Relaxed structures from a DFT study of the gas-phase ligand exchange Co(Me-amd)2 + Zn(C2H5)2 → Co(Me-amd)(C2H5) + Zn(Me-amd)(C2H5); Me-amd: N,N'-dimethylacetamidinate

They can include metastable forms and fragments. Learned potentials proposed many of the starting structures.

A free molecule (6 C, 1 Co, 14 H and 2 N atoms, quartet), relaxed in ωB97X-D3(BJ):
23
pbc="F F F"
Co 0.34 -1.076 -0.563
C -0.386 -2.896 -0.872
H -0.191 -3.208 -1.917
H 0.207 -3.595 -0.246
C -1.879 -3.053 -0.551
H -2.502 -2.406 -1.192
H -2.246 -4.088 -0.69
H -2.101 -2.772 0.493
C 1.347 1.76 -1.963
H 1.529 1.225 -2.907
H 2.305 2.222 -1.658
H 0.638 2.58 -2.184
N 0.837 0.832 -0.981
C 0.532 1.215 0.26
C 0.698 2.635 0.734
H 0.107 3.313 0.1
H 0.385 2.763 1.777
H 1.752 2.939 0.64
N 0.092 0.209 1
C -0.283 0.338 2.389
H -1.108 1.057 2.543
H -0.633 -0.639 2.753
H 0.561 0.646 3.035

A free molecule (6 C, 1 Co, 14 H and 2 N atoms, doublet), relaxed in ωB97X-D3(BJ):
23
pbc="F F F"
Co 0.862 -0.732 0.151
C 1.185 -2.568 0.588
H 1.038 -3.275 -0.241
H 0.763 -2.954 1.525
C 2.548 -1.965 0.679
H 2.535 -0.814 0.388
H 3.294 -2.336 -0.04
H 2.987 -1.925 1.686
C -2.261 -1.076 -0.18
H -2.808 -0.9 0.766
H -2.922 -0.778 -1.015
H -2.095 -2.159 -0.265
N -0.987 -0.408 -0.218
C -0.801 0.9 -0.294
C -1.874 1.93 -0.523
H -1.631 2.541 -1.406
H -2.859 1.47 -0.669
H -1.929 2.611 0.341
N 0.486 1.19 -0.135
C 0.998 2.532 -0.26
H 0.923 2.923 -1.294
H 0.483 3.252 0.404
H 2.064 2.542 0.013

The products' complex (12 C, 1 Co, 28 H, 4 N and 1 Zn atoms, quartet), relaxed in ωB97X-D3(BJ):
46
pbc="F F F"
Co -0.166 -0.542 1.191
C -2.647 -1.561 0.085
H -2.606 -2.473 0.709
H -3.068 -0.758 0.707
H -3.355 -1.738 -0.743
N -1.334 -1.137 -0.382
C -0.694 -1.85 -1.332
C -1.09 -3.251 -1.721
H -1.521 -3.252 -2.735
H -0.2 -3.897 -1.742
H -1.818 -3.685 -1.027
N 0.293 -1.217 -1.922
C 1.142 -1.871 -2.896
H 0.574 -2.265 -3.758
H 1.868 -1.143 -3.286
H 1.715 -2.708 -2.458
C -1.157 2.28 2.672
H -0.606 2.425 3.619
H -1.394 3.274 2.255
H -2.11 1.79 2.916
N -0.433 1.45 1.732
C 0.716 1.801 1.217
C 1.509 3.017 1.609
H 1.892 3.529 0.714
H 0.912 3.724 2.197
H 2.377 2.708 2.213
N 1.181 0.914 0.295
C 2.585 0.923 -0.08
H 2.886 1.853 -0.597
H 2.764 0.085 -0.77
H 3.255 0.783 0.786
Zn -0.129 0.688 -1.329
C -0.933 2.291 -2.166
H -2.028 2.153 -2.217
H -0.601 2.372 -3.217
C -0.611 3.594 -1.422
H -0.963 3.562 -0.376
H -1.07 4.485 -1.887
H 0.477 3.782 -1.383
C 0.332 -2.03 2.428
H -0.534 -2.288 3.069
H 1.133 -1.716 3.123
C 0.777 -3.274 1.644
H -0.035 -3.654 0.998
H 1.085 -4.119 2.289
H 1.631 -3.056 0.978

An intermediate (12 C, 1 Co, 28 H, 4 N and 1 Zn atoms, quartet), relaxed in ωB97X-D3(BJ):
46
pbc="F F F"
Co 1.302 0.498 -0.372
C 1.711 -0.364 -3.461
H 2.793 -0.287 -3.278
H 1.499 -1.417 -3.726
H 1.48 0.257 -4.345
N 0.998 0.062 -2.278
C -0.331 0.081 -2.23
C -1.177 -0.16 -3.453
H -0.974 0.602 -4.222
H -2.249 -0.157 -3.22
H -0.92 -1.139 -3.886
N -0.816 0.336 -1.022
C -2.193 0.756 -0.828
H -2.278 1.208 0.171
H -2.511 1.519 -1.561
H -2.907 -0.086 -0.869
C 2.262 3.029 0.858
H 1.792 4.008 0.651
H 2.885 3.132 1.764
H 2.948 2.826 0.021
N 1.3 1.941 0.946
C 0.412 1.898 1.943
C 0.299 3.038 2.934
H 0.951 3.883 2.692
H 0.55 2.684 3.946
H -0.738 3.402 2.97
N -0.381 0.849 2.079
C -1.373 0.839 3.144
H -2.122 1.647 3.041
H -0.924 0.928 4.149
H -1.917 -0.115 3.11
Zn -0.359 -0.807 0.885
C -1.595 -2.361 1.003
H -1.154 -3.141 1.651
H -2.534 -2.065 1.509
C -1.933 -2.972 -0.366
H -2.404 -2.235 -1.039
H -1.029 -3.33 -0.888
H -2.626 -3.832 -0.301
C 1.871 -1.269 0.646
H 1.744 -1.458 1.729
H 2.875 -0.789 0.619
C 1.936 -2.596 -0.122
H 2.781 -3.233 0.195
H 1.015 -3.183 0.019
H 2.04 -2.427 -1.206

The reactants' complex (12 C, 1 Co, 28 H, 4 N and 1 Zn atoms, quartet), relaxed in ωB97X-D3(BJ):
46
pbc="F F F"
Co 0.835 -0.663 -0.41
C 0.125 -3.214 -2.372
H 0.617 -3.899 -1.666
H -0.95 -3.478 -2.391
H 0.538 -3.424 -3.376
N 0.355 -1.852 -1.952
C -0.102 -0.813 -2.645
C -0.828 -0.966 -3.953
H -0.192 -1.494 -4.679
H -1.13 -0.001 -4.378
H -1.729 -1.58 -3.799
N 0.136 0.341 -2.029
C -0.252 1.624 -2.573
H 0.188 2.418 -1.955
H 0.111 1.772 -3.606
H -1.348 1.771 -2.569
C 3.52 0.034 1.371
H 3.611 0.987 1.921
H 4.028 -0.754 1.957
H 4.067 0.147 0.425
N 2.14 -0.288 1.08
C 1.234 -0.497 2.01
C 1.522 -0.63 3.48
H 1.559 -1.698 3.751
H 0.726 -0.162 4.075
H 2.484 -0.174 3.748
N -0.005 -0.627 1.497
C -1.054 -1.254 2.285
H -1.389 -0.621 3.126
H -0.741 -2.23 2.698
H -1.925 -1.427 1.642
Zn -0.936 1.365 0.562
C -2.801 0.786 0.217
H -3.254 0.493 1.183
H -3.388 1.662 -0.114
C -2.983 -0.352 -0.799
H -2.697 -0.029 -1.813
H -2.352 -1.228 -0.568
H -4.027 -0.712 -0.863
C 0.54 2.674 0.787
H 0.238 3.624 0.307
H 1.426 2.328 0.224
C 0.941 2.956 2.241
H 1.766 3.686 2.331
H 0.097 3.357 2.83
H 1.275 2.042 2.76
